Simulation summary

Formula  Space group  Functional  Remark  Formation energy referenced to the F$\bar{4}$3m phases of AlSb and AlP [meV per atom]
Al$_2$PSb  P$\bar{4}$m2, No. 115  LDA (VWN)  doubtful: it includes the strain energy of another functional's geometry  67.71